compound; space group; theory; remark; result
BaCa2In6O12; P-6; r²SCAN; signs depend on the cell's orientation; "piezoelectric strain coefficient (d11) -0.5 pC/N; piezoelectric strain coefficient (d22) 2.0 pC/N"
orthorhombic InLiSe2; -; r²SCAN+rVV10 and r²SCAN; signs depend on the cell's orientation; "piezoelectric strain coefficient (d15) -11.9 pC/N; piezoelectric strain coefficient (d24) -8.4 pC/N; piezoelectric strain coefficient (d31) -2.6 pC/N; piezoelectric strain coefficient (d32) -4.5 pC/N; piezoelectric strain coefficient (d33) 6.4 pC/N"
Zn4SeS3; R3m; r²SCAN; signs depend on the cell's orientation; "piezoelectric strain coefficient (d15) -1.1 pC/N; piezoelectric strain coefficient (d22) 0.7 pC/N; piezoelectric strain coefficient (d31) -0.5 pC/N; piezoelectric strain coefficient (d33) 1.2 pC/N"
As3GaO9; Cc; r²SCAN; signs depend on the cell's orientation; "piezoelectric strain coefficient (d11) -0.1 pC/N; piezoelectric strain coefficient (d12) 0.8 pC/N; piezoelectric strain coefficient (d13) 0.1 pC/N; piezoelectric strain coefficient (d15) 0.1 pC/N; piezoelectric strain coefficient (d24) -4.4 pC/N; piezoelectric strain coefficient (d26) 1.3 pC/N"
Ca2O8W3; Cm; r²SCAN+U; signs depend on the cell's orientation; "piezoelectric strain coefficient (d11) -2.4 pC/N; piezoelectric strain coefficient (d12) 0.0 pC/N; piezoelectric strain coefficient (d13) 2.7 pC/N; piezoelectric strain coefficient (d15) 5.3 pC/N; piezoelectric strain coefficient (d24) -0.4 pC/N; piezoelectric strain coefficient (d26) -3.0 pC/N"
InGa2Sb3; Cc; r²SCAN+rVV10 and r²SCAN; signs depend on the cell's orientation; "piezoelectric strain coefficient (d31) -1.5 pC/N; piezoelectric strain coefficient (d32) -1.6 pC/N; piezoelectric strain coefficient (d33) 3.2 pC/N; piezoelectric strain coefficient (d35) 0.1 pC/N"
Gd3Lu13O24; C2; r²SCAN and HSE06; signs depend on the cell's orientation; "piezoelectric strain coefficient (d34) 0.3 pC/N; piezoelectric strain coefficient (d36) 0.0 pC/N"
O19Sb6Sr4; I23; r²SCAN; signs depend on the cell's orientation; piezoelectric strain coefficient (d14) -8.8 pC/N
CrO6TiW; P4_2nm; r²SCAN+U and HSE06; signs depend on the cell's orientation; "piezoelectric strain coefficient (d15) 1.4 pC/N; piezoelectric strain coefficient (d31) 0.4 pC/N; piezoelectric strain coefficient (d33) 1.1 pC/N"
Ag2Ba2F2SeTe; P4mm; r²SCAN; signs depend on the cell's orientation; "piezoelectric strain coefficient (d15) 0.9 pC/N; piezoelectric strain coefficient (d31) -0.9 pC/N; piezoelectric strain coefficient (d33) 1.4 pC/N"
BiMg2ZrO6; R3; r²SCAN and HSE06; signs depend on the cell's orientation; "piezoelectric strain coefficient (d11) 0.3 pC/N; piezoelectric strain coefficient (d14) -3.4 pC/N; piezoelectric strain coefficient (d15) -6.1 pC/N; piezoelectric strain coefficient (d22) -1.5 pC/N; piezoelectric strain coefficient (d31) 1.4 pC/N; piezoelectric strain coefficient (d33) 2.5 pC/N"
P-Cu2S4W; -; r²SCAN+rVV10 and r²SCAN; signs depend on the cell's orientation; "piezoelectric strain coefficient (d14) 3.2 pC/N; piezoelectric strain coefficient (d36) 3.7 pC/N"
ZnSe; R3m; r²SCAN; signs depend on the cell's orientation; "piezoelectric strain coefficient (d15) -1.1 pC/N; piezoelectric strain coefficient (d22) 0.0 pC/N; piezoelectric strain coefficient (d31) -0.4 pC/N; piezoelectric strain coefficient (d33) 0.3 pC/N"
stillwellite-type AsBBaO5; -; r²SCAN; signs depend on the cell's orientation; "piezoelectric strain coefficient (d11) 1.8 pC/N; piezoelectric strain coefficient (d14) -3.1 pC/N"
Mo3Ni2O8; P6_3mc; r²SCAN+U and HSE06; signs depend on the cell's orientation; "piezoelectric strain coefficient (d15) 18.7 pC/N; piezoelectric strain coefficient (d31) 0.3 pC/N; piezoelectric strain coefficient (d33) 0.4 pC/N"
HgSe3Zn2; Cc; r²SCAN+rVV10 and r²SCAN; signs depend on the cell's orientation; "piezoelectric strain coefficient (d11) -2.6 pC/N; piezoelectric strain coefficient (d12) 2.6 pC/N; piezoelectric strain coefficient (d13) -0.2 pC/N; piezoelectric strain coefficient (d15) -3.8 pC/N; piezoelectric strain coefficient (d24) -4.8 pC/N; piezoelectric strain coefficient (d26) 4.8 pC/N"
K2Mn2O15Si4Zn4; Imm2; r²SCAN+U and HSE06; signs depend on the cell's orientation; "piezoelectric strain coefficient (d15) 0.2 pC/N; piezoelectric strain coefficient (d24) 1.0 pC/N; piezoelectric strain coefficient (d31) 1.3 pC/N; piezoelectric strain coefficient (d32) 0.4 pC/N; piezoelectric strain coefficient (d33) -0.8 pC/N"
Ca2CoO6W; R3; r²SCAN+U and HSE06; signs depend on the cell's orientation; "piezoelectric strain coefficient (d11) -0.1 pC/N; piezoelectric strain coefficient (d14) -0.5 pC/N; piezoelectric strain coefficient (d15) 7.2 pC/N; piezoelectric strain coefficient (d22) 0.6 pC/N; piezoelectric strain coefficient (d31) -7.7 pC/N; piezoelectric strain coefficient (d33) 40.0 pC/N"
STe; P1; r²SCAN+rVV10 and r²SCAN; signs depend on the cell's orientation; "piezoelectric strain coefficient (d31) 7.6 pC/N; piezoelectric strain coefficient (d32) -7.4 pC/N; piezoelectric strain coefficient (d33) -0.2 pC/N; piezoelectric strain coefficient (d34) 6.1 pC/N; piezoelectric strain coefficient (d35) -16.0 pC/N; piezoelectric strain coefficient (d36) 3.0 pC/N"
KP2SbSe6; P2_1; r²SCAN+rVV10 and r²SCAN; signs depend on the cell's orientation; "piezoelectric strain coefficient (d14) 7.7 pC/N; piezoelectric strain coefficient (d16) -18.9 pC/N; piezoelectric strain coefficient (d21) -2.1 pC/N; piezoelectric strain coefficient (d22) -19.9 pC/N; piezoelectric strain coefficient (d23) 5.5 pC/N; piezoelectric strain coefficient (d25) 2.3 pC/N"
CaP2N4; Cc; r²SCAN; signs depend on the cell's orientation; "piezoelectric strain coefficient (d31) -9.8 pC/N; piezoelectric strain coefficient (d32) -2.9 pC/N; piezoelectric strain coefficient (d33) 7.5 pC/N; piezoelectric strain coefficient (d35) 2.9 pC/N"
SrAg2SnSeS3; P1; r²SCAN+rVV10 and r²SCAN; signs depend on the cell's orientation; "piezoelectric strain coefficient (d11) -1.7 pC/N; piezoelectric strain coefficient (d12) -2.5 pC/N; piezoelectric strain coefficient (d13) 1.7 pC/N; piezoelectric strain coefficient (d14) -3.3 pC/N; piezoelectric strain coefficient (d15) 3.3 pC/N; piezoelectric strain coefficient (d16) 6.5 pC/N"
B2Be2CaFNaO6; Cc; r²SCAN; signs depend on the cell's orientation; "piezoelectric strain coefficient (d31) 0.9 pC/N; piezoelectric strain coefficient (d32) -0.9 pC/N; piezoelectric strain coefficient (d33) 0.2 pC/N; piezoelectric strain coefficient (d35) 6.8 pC/N"
BaO3Pd; P6_3cm; r²SCAN; signs depend on the cell's orientation; "piezoelectric strain coefficient (d15) -2.0 pC/N; piezoelectric strain coefficient (d31) -1.0 pC/N; piezoelectric strain coefficient (d33) -2.6 pC/N"